DFT results

Task: estimate the PET-OMat-S (machine-learned potential) result for In substituting for Ag (In_Ag) (10-fold site) in Ag₃Te₂ (P2, monoclinic) (1/18 substitution).
Answer: substitution energy -0.4 eV

Task: estimate the AM05 result for Ti substituting for Lu (Ti_Lu) in Lu₃Al₅O₁₂ garnet (1/12 substitution) (remark: doubtful: it includes the strain energy of another functional's geometry).
Answer: substitution energy 3.0 eV

Q: What does TM give for C substituting for B (C_B) in HfV₂B₆ (P-31m, trigonal) (1/18 substitution) (remark: doubtful: it includes the strain energy of another functional's geometry)?
A: The substitution energy is 1.9 eV.

Task: estimate the r2SCAN+D3(BJ)-ATM result for Ge substituting for Si (Ge_Si) in cubic perovskite strontium metasilicate (1/8 substitution).
Answer: substitution energy 2.9 eV

Task: estimate the rev-vdW-DF2 result for vanadium substituting for Pt in Zr₂SnPtS₈ (P-3m1, trigonal) (1/4 substitution).
Answer: substitution energy -0.5 eV

Task: estimate the HSE06 hybrid DFT result for Fe substituting for Cu (Fe_Cu) in stannite-type CZGeSe (1/8 substitution) (remark: doubtful: it includes the strain energy of another functional's geometry).
Answer: substitution energy 0.3 eV

Q: What does HSE06 hybrid DFT give for Ti substituting for Ge in alpha-GeTe (R3m) (1 in 16) (remark: doubtful: it includes the strain energy of another functional's geometry)?
A: The substitution energy is -1.3 eV.

Q: What does r2SCAN meta-GGA give for Bi substituting for Zn (Bi_Zn) in Mg₂ZnO₃ (P4/mmm, tetragonal) (1/8 substitution)?
A: The substitution energy is 6.1 eV.

Q: What does PET-OMat-S (machine-learned potential) give for Ge substituting for In (Ge_In) in InAl₂As₃ (Cc, monoclinic) (1/8 substitution)?
A: The substitution energy is 0.8 eV.

Task: estimate the HSE06 hybrid DFT result for Au substituting for Mg in CaMgS2O8 (P-3m1) (1 in 6) (remark: doubtful: it includes the strain energy of another functional's geometry).
Answer: substitution energy 8.8 eV

Task: estimate the TM result for P substituting for As (P_As) (site 3 of 7) in In₆GaAs₇ (Cm, monoclinic) (1/21 substitution) (remark: doubtful: it includes the strain energy of another functional's geometry).
Answer: substitution energy 0.0 eV

Task: estimate the r2SCAN meta-GGA result for Ga substituting for Zn in HfCu4Zn4 (I4/mmm) (1 in 12).
Answer: substitution energy -0.1 eV